Computed values

- wurtzite AlN doped with La (8.33% of all cation sites), with the dopants restricted to alternating c-planes, no external stress, supercell composition Al44La4N48: DFT (PBEsol) (remark: the same calculation in r2SCAN+rVV10 missed its lab check) kt2 (electromechanical coupling) 5.4 %
- single gas-phase pair of neutral Fe and Te atoms, for the lowest-energy unrestricted determinant found: scalar-relativistic r²SCAN ⟨S**2⟩ at r = 1.3 Å 6.01, ⟨S**2⟩ at r = 1.4 Å 6.01, ⟨S**2⟩ at r = 1.5 Å 2.07, ⟨S**2⟩ at r = 1.6 Å 6.03, ⟨S**2⟩ at r = 1.8 Å 6.04, ⟨S**2⟩ at r = 2 Å 6.05
- Si dangling bond with three C back bonds near the interface of SiO2 on 4H-SiC{0001} polar faces, 0.8 Å into the 4H-SiC from interface 1, the Si face, (0001), of 4H-SiC against SiO2, total charge 0, reaction: Si• + H2O → Si-OH + H: HSE06 + transition-state theory with a kT/h prefactor (remark: one path at one site in one model; the released atom ends up bonded, not free; not checked against measurements) log10 of the ZPE-corrected forward rate constant in s⁻¹ at 125 °C -2.3, log10 of the ZPE-corrected forward rate constant in s⁻¹ at 400 °C 4.1, log10 of the reverse-reaction rate per second with zero-point vibrational energy correction, 125 °C -20.6, log10 of the reverse-reaction rate per second with zero-point vibrational energy correction, 400 °C -6.7
- amorphous Ga-Zn-O with Ga:Zn = 1:5, Ga atom (neighbours O at 1.80, 1.83 and 1.84 Å; nearest metal Zn at 2.88 Å; 1.89 Å from the defect) at an O vacancy (charge +1; the missing O was bonded to 2 Ga and 1 Zn; nearest metals Ga at 1.6 Å, Ga at 1.9 Å, Zn at 2.2 Å, Zn at 3.0 Å and Zn at 3.4 Å): DFT (r2SCAN) (remark: not checked against measurements; a learned potential made the glass; the structure isn't a minimum in HSE06; this method's Ga and In couplings were 30 to 70% too small in two measured radicals; the isotropic part lacks core polarization; this form is never the stable one in HSE06) isotropic hyperfine parameter for ⁶⁹Ga 257 MHz, gallium-69 principal hyperfine value of least magnitude 224 MHz, principal ⁶⁹Ga HFCC (middle in magnitude) 229 MHz, principal value of A(⁶⁹Ga) with the largest magnitude 318 MHz
- hexagonal TaN [P-6m2], H bound to the N vacancy, hydrogen with 6 Ta and 2 N in its coordination shell: DFT (r2SCAN) (remark: rough, from a coarse k-mesh) V_rel 0.7 Å^3
- Si(111), with one H on each top Si atom, etch step (*Si)SiCl3 → *SiCl + SiCl2(g) (SiCl2 leaving), 1.15 nm² cell: transition-state theory on ωB97M-V//r²SCAN+rVV10 with a CCSD(T) cluster correction (remark: r2SCAN+rVV10 missed its lab check on barriers) log10[k(25 °C)/s⁻¹] for crossing the barrier -21.3, log10[k(250 °C)/s⁻¹] for crossing the barrier -6.5, log10[k(600 °C)/s⁻¹] for crossing the barrier 1.4
- cubic AlAs [F-43m], four-layer hexagonal inclusion on (111), for the pair of bounding faces: PBEsol on r²SCAN geometries fault-induced potential step ΔV (electron potential energy), crossing towards the cation face 0.097 eV
- Pca21 Y:HfO2 (6.25% Y on the cation sublattice, 1.56% compensating V_O on the O sublattice, dopants filling adjacent (001) cation planes in sequence), no external stress, supercell composition Hf30Y2O63: hybrid DFT (HSE06) (remark: not checked against measurements) bulk modulus K (VRH) 214 GPa, isotropic aggregate shear modulus, (GV + GR)/2 110 GPa
- amorphous SiO2 with a surface OH density of 4.1 nm⁻², band of the antisymmetric deformation of CH3 bonded to C (mixed with the scissor of CH2 bonded to C and N; 4 modes per cell) at the reacting site after the step O-H* + O-Hf(NEtMe)3* → (O)2Hf(NEtMe)2* + HNEtMe (earlier: Hf(NEtMe)4 binds at O-H and loses NEtMe as HNEtMe), cell covering 1.5 square nanometres: r²SCAN+rVV10 (remark: such values missed their lab check in r2SCAN+rVV10; one small patch, and a learned potential made the glass; the product may have lower forms) harmonic vibrational frequency of the band's lowest mode 1481 1/cm, highest harmonic frequency in the band 1496 1/cm
- unsupported (-111) nanosheet comprising 6 cationic layers of m-ZrO2 (P21/c), bare slab, 1 Sr_Zr + 1 V_O per 44 Å² cell, Sr in the topmost cation layer: r²SCAN+rVV10 (remark: this method missed its lab check) segregation energy from the film's middle (negative if favorable) -2.407 eV per Sr
- MoO(C6H6) on Mo(110) with 10.7 preadsorbed O atoms per nm², 1.12 nm² of surface per periodic cell: RPBE//rev-vdW-DF2 (remark: the same calculation in rev-vdW-DF2 missed its lab check on clean surfaces; the layer rearranges into a higher form than its reference, and a lower one may exist; the layer has a lower arrangement that the search missed) E_form using solid Mo and CH4, H2O and H2 gases as references 6.82 eV
- Cu (111), bare, reaction Hf(NMe2)4 → C8H23HfN4* + H* (by C-H scission; Hf(NMe2)4 = tetrakis(dimethylamido)hafnium) at a full inhibitor layer of 3-hexyne (bound by hexyne → C6H9* + ½ H2; 2.7 per nm²), cell footprint 1.48 nm²: r²SCAN+rVV10 (remark: an unconfirmed saddle; the inhibitors move aside, over an unknown barrier) reacting C-H distance at the transition state 2.15 angstrom, reacting H-Cu distance at the transition state 1.76 angstrom, reacting C-Cu distance at the transition state 3.07 angstrom
- A15 OsNb3 [Pm-3n], r²SCAN geometry: HSE06 + Boltzmann transport with a constant mean free path (remark: the same calculation in r2SCAN missed its lab check) ordinary Hall effect (OHE) coefficient at 295 K (weak field, negative for electrons) 0.177 ×10⁻¹⁰ m³/C
- single gas-phase pair of neutral Mg and Ga atoms, minimum-energy electronic state among those found: scalar-relativistic r²SCAN energy of the highest occupied orbital at an internuclear distance of 1.8 Å -4.34 eV, energy of the highest occupied orbital at an internuclear distance of 2 Å -4.18 eV, energy of the highest occupied orbital at an internuclear distance of 2.2 Å -3.90 eV, energy of the highest occupied orbital at an internuclear distance of 2.4 Å -3.69 eV, energy of the highest occupied orbital at an internuclear distance of 2.6 Å -3.52 eV
- HfSiO4 in non-crystalline form, reaction Hf-O + H2 → Hf-H + H-O of one molecule with one Hf-O bond, at one 2.24 Å bond picked as typical, with the attacked Hf bonded to 6 O, and the leaving O to 1 Si and 2 Hf at angles of 104° and 127° to the bond, in the product: r²SCAN+rVV10 (remark: a learned potential made the glass; other bonds change too; the attacked bond doesn't fully break) distance between the attacked Hf and the leaving O 2.58 angstrom, distance between the attacked Hf and the attacking H of the molecule 2.03 angstrom, d(H_attacking–H_transferred) 2.60 angstrom, O···H distance (leaving atom to transferred atom) 0.98 angstrom
- gas-phase dissociation SbH2(iPr)⁺ → SbH2⁺ + iPr: ωB97M-V//ωB97X-D3(BJ) (remark: not checked against measurements) reaction energy for dissociation at 0 K 2.39 eV
- c-BN, complex of an oxygen atom occupying a nitrogen lattice site and hydrogen in an interstitial position, q = 0: DFT (r2SCAN) (remark: such values missed their lab check) initial-state N 1s core-level binding-energy shift relative to the perfect crystal, averaged over 3 atoms 1.6 Å from the defect center -0.18 eV, initial-state N 1s core-level binding-energy shift relative to the perfect crystal, averaged over 3 atoms 3.1 Å from the defect center -0.16 eV, initial-state ΔBE(N 1s) vs. defect-free crystal (single atom at r = 3.9 Å from defect center) 0.11 eV
- tetragonal (P42/nmc) ZrO2 with Gd on 3.12% of the cation sites and Ta on 3.12% of the cation sites, stress-free, one quasi-random Zr30GdTaO64 cell: DFT (r2SCAN) (remark: not checked against measurements) tr(ε∞)/3 5.06
- the gas-phase dissociation MoOBr4⁻ → MoBr4⁻ + O: ωB97M-V//ωB97X-D3(BJ) (remark: not checked against measurements; unsure, as CCSD(T) disagrees) reaction energy for dissociation at 0 K 5.95 eV
- bare Ru(0001), reaction Hf(NMe2)4 → C8H23HfN4* + H* (by C-H scission; Hf(NMe2)4 = tetrakis(dimethylamido)hafnium) at a full inhibitor layer of diethyl sulfide (bound by Et2S → C2H5S* + C2H5*; 2.5 per nm²), less one molecule per cell,, 1.57 nm² cell: r²SCAN+rVV10 (remark: the inhibitors move aside, over an unknown barrier) atoms-in-molecules (AIM) charge of the reacting C atom at the transition state 0.23 e, atoms-in-molecules (AIM) charge of the reacting H atom at the transition state -0.05 e
- monoclinic HfO2 [P2_1/c], native oxygen interstitial, total magnetization (μB): 1 for q = +1, 0 for q = 0: DD-r²SCAN (remark: the host also self-traps holes; such values missed their lab check) vertical photoionisation energy for hole release from charge state +1 3.19 eV
- dissociation of adsorbed CH3Cl into adsorbed CH3 and Cl on Ni/Si-terminated NiSi(010) (b < a < c setting): RPBE//rev-vdW-DF2 (remark: the reactant is unbound in this method, so this means little) energy barrier for the surface reaction from the adsorbed initial state 0.69 eV
- otherwise clean Si0.75Ge0.25(001)-(2×1) coherently strained to Si (−1.0% strain), reaction H* + H* → H2(g) (recombinative desorption) at the two atoms of one dimer (Si-H and Ge-H), cell cross-section 2.36 nm² parallel to the surface: HSE06-D3(BJ)//r²SCAN+rVV10 (remark: r2SCAN+rVV10 missed its lab check on barriers; a higher saddle may lie on the way; one random arrangement of the alloy; other bonds change too; the surface rearranged as it relaxed) forward activation energy 2.01 eV, reverse activation energy from the adsorbed products 0.56 eV
- orthorhombic VNbP [Pnma], r2SCAN-optimized geometry with lattice parameters b < a < c: PBEsol + Boltzmann transport with a constant relaxation time (remark: the same calculation in r2SCAN missed its lab check on Hall coefficients for a constant mean free path) initial slope dρ_H/dB of the ordinary Hall resistivity for B ∥ a at 295 K (negative if electron-like) -2.98 ×10⁻¹⁰ m³/C, ordinary RH (B ∥ b, B → 0, 295 K) -2.27 ×10⁻¹⁰ m³/C, normal Hall coefficient at 295 K in a weak magnetic field parallel to c (negative for n-type conduction) -1.99 ×10⁻¹⁰ m³/C, orientation-averaged normal Hall coefficient at 295 K (low field, negative for n-type conduction) -2.41 ×10⁻¹⁰ m³/C
- the reaction CH2C(O)O* + O* → CHC(O)O* + OH* on Rh(111): harmonic transition-state theory on RPBE//rev-vdW-DF2 log10 of the forward rate constant in site⁻¹ s⁻¹ at 200 °C and unit coverages -4.0, log10 of the forward rate constant in site⁻¹ s⁻¹ at 300 °C and unit coverages -1.0, log10 of the forward rate constant in site⁻¹ s⁻¹ at 400 °C and unit coverages 1.1, log₁₀(k_−1/s⁻¹), reverse step, per site with θ = 1 for each reacting adsorbate, T = 300 °C 1.1
- interstitial hydrogen near the interface between amorphous ZrO2 and the underlying amorphous Al2O3, depth of 5.8 Å in amorphous ZrO2 from interface 2, 1 O neighbor(s) in charge state +1, 2 Zr neighbor(s) in charge state -1: TASK (remark: one site in one model; the same calculation in HSE06 missed its lab check) Et − Ev (+1/-1), a-ZrO2 3.25 eV
- gaseous hydrazine (N2H4), N atom (bonded to 2 H and N; one of 2 alike), isolated molecule: r²SCAN ΔSCF on r²SCAN+rVV10 geometries binding energy Eb of the nitrogen 1s level with respect to the vacuum level on a scale anchored to one measured peak 405.96 eV, ΔBE(N 1s) vs. gas-phase NH3 (reference N bonded to 3 H) 0.44 eV, N 1s XPS shift due to initial-state effects, relative to N with 3 bonded H neighbors in NH3 vapor 0.80 eV, screening term in ΔEB(N 1s) relative to N bound to 3 H in NH3(g) -0.36 eV
- hydroxylated monoclinic ZrO2 (-111) surface with a bridging OH density of 4.5 nm⁻², reaction [C4H8O]H* + HfCl4 → [C4H8O]HfCl3* + HCl at a full inhibitor layer of butanal (bound by butanal + H* → C4H9O*; 3.0 per nm²), less one molecule per cell,, cell footprint 1.33 nm²: HSE06-D3(BJ)//r²SCAN+rVV10 (remark: not checked against measurements; an unconfirmed saddle) energy of the transition state with respect to the separated reactants -0.65 eV, Ea from the adsorbed state 2.69 eV
- anatase TiO2(001) with a terminal hydroxyl coverage of 4.7 OH/nm², reaction O-Ti(OiPr)3* + O3 → O-Ti(OiPr)2(OCMe2-OOOH)* (oxidant's insertion; following O-H* + Ti(OiPr)4 → O-Ti(OiPr)3* + iPrOH; the grafted Ti is bonded to one O and one OH of the surface), cell cross-section 1.28 nm² parallel to the surface: r²SCAN+rVV10 d(C–O) at the TS (bond formed) 3.73 angstrom, d(H–O) at the TS (bond formed) 1.42 angstrom, d(C–H) at the TS (bond cleaved) 1.21 angstrom, lower bound on the imaginary frequency of the transition state 181 1/cm
- the gas-phase reaction Rh(acnac)3 + H2 → RhH(acnac)2 + Hacnac, acnac: 4-methylamino-3-penten-2-onato: PBE0-D3(BJ) magnitude of the imaginary frequency at the transition state 342 1/cm, H-H distance of the breaking bond at the TS 0.762 angstrom, d(Rh-N) of the breaking bond in the transition state 3.038 angstrom, forming N-H bond length in the transition state 2.019 angstrom, forming Rh-H bond length in the transition state 2.333 angstrom
- wurtzite-structure AlN with 45.8% of its cation sites occupied by Sc, zero external stress, random alloy modelled by one Al26Sc22N48 SQS, no domain walls: DFT (PBEsol) (remark: functionals disagree widely) d33,f (clamped film, along c) 37.45 pm/V
- aqueous cleavage of the Si-H bond of Si(BH3⁻)(SiH3)(OH)-H (a cluster model of silicon with boron) by HF, 3 extra explicit H2O, [etchant] = 1 M, associative pathway: r²SCAN-D4/SMD//B3LYP-D4 (remark: this method missed its lab check) complexation free energy at 25 °C (reactant complex minus separated reactants) 17.0 kJ mol⁻¹, Gibbs free energy of the first transition state (Si-F bond formation and H transfer) relative to the separated reactants at 25 °C 89.6 kJ mol⁻¹, free energy of the adduct intermediate relative to the isolated reactants at 25 °C 85.9 kJ mol⁻¹, ΔG‡ of TS2 measured from the separated reactants at 25 °C (Si–H scission and 3 H transfers) 94.6 kJ mol⁻¹, G(product complex) − G(separated reactants) at 25 °C -80.5 kJ mol⁻¹